Formula  Case  Theory  Remark  Result
SiOCH model surface of methylated a-SiO<sub>2</sub> (2.8 Si-CH<sub>3</sub>/nm², 1.4 OH/nm²)  (1,3-cyclohexadiene)(methylcyclopentadienyl)iridium adsorbed on a full inhibitor layer of (dimethylamino)trimethylsilane (bound by SiMe3(NMe2) + H* → SiC3H9* + C2H7N; 0.7 per nm²), A = 1.45 nm², P = 10 Pa  transition-state theory on rev-vdW-DF2//r²SCAN+rVV10  not checked against measurements; one patch of a glass that a learned potential made; the slab may have a lower form; with estimated vibrations  log10 θ<sub>mol</sub>,eq (fractional, non-reactive) at 250 °C -9.3
bare Cu(111) surface  reaction HfCp(OMe)3 → Hf(C5H5)(OMe)2* + OMe* (HfCp(OMe)3 = (cyclopentadienyl)trimethoxohafnium) at a full inhibitor layer of acetic acid (bound by AcOH → C2H3O2* + ½ H2; 6.7 per nm²), 1.48 nm² supercell  r²SCAN+rVV10  an unconfirmed saddle; the inhibitors move aside, over an unknown barrier  Hf–O distance of the forming or breaking bond in the activated complex 3.09 Å; O–Cu distance of the forming or breaking bond in the activated complex 1.95 Å
OH-terminated amorphous HfO<sub>2</sub> (6.7 OH nm⁻²)  reaction O-H* + Si2H6 → O-SiH3* + SiH4, A = 1.19 nm², P = 10 Pa  transition-state theory on ωB97M-V//r²SCAN+rVV10  r2SCAN+rVV10 missed its lab check on sticking probabilities; one patch of a glass that a learned potential made; with estimated vibrations  log10 of the net rate per site in s⁻¹ at 150 °C, ignoring competing reactions -5.4; log10 of the net rate per site in s⁻¹ at 250 °C, ignoring competing reactions -4.5; log10 of the net rate per site in s⁻¹ at 350 °C, ignoring competing reactions -3.8; log10 of the net rate per site in s⁻¹ at 450 °C, ignoring competing reactions -3.3
TiN (100), bare  reaction CoCp2 → C10H9Co* + H* (by C-H scission, with the H going to the surface's N; CoCp2 = bis(cyclopentadienyl)cobalt), 1.16 nm² supercell  r²SCAN+rVV10  not checked against measurements  reaction energy from the separated reactants to the adsorbed products -0.02 eV
bare Ru(0001) surface  bis(ethylcyclopentadienyl)manganese adsorbed, 1.01 nm² supercell  r²SCAN+rVV10  crowded by its periodic images; the adsorbed molecule has a nearly broken bond  minimum interatomic distance between Mn of the adsorbed molecule and Ru of the substrate surface 2.42 Å; minimum interatomic distance between C of the adsorbed molecule and Ru of the substrate surface 2.24 Å; maximum adsorption-induced Mn–C bond stretching in the molecule 64 %; net QTAIM (Bader) charge of the adsorbed species -0.20 e
bare W(110) surface  tris(cyclopentadienyl)lanthanum adsorbed on a full inhibitor layer of aniline (bound by aniline → C6H6N* + ½ H2; 2.7 per nm²), 1.48 nm² supercell  transition-state theory on rev-vdW-DF2//r²SCAN+rVV10  not checked against measurements; with estimated vibrations  Arrhenius parameter E<sub>a</sub> of molecular desorption at 250 °C 1.14 eV; log10 of the molecular desorption rate constant in s⁻¹ at 150 °C 5.9; log10 of the molecular desorption rate constant in s⁻¹ at 250 °C 8.6; log10 of the molecular desorption rate constant in s⁻¹ at 350 °C 10.3